Mg2Pd5Al (Pbam), Pb substituting for Mg, 1 in 8 by DFT-r2SCAN → energy of substitution 1.47 eV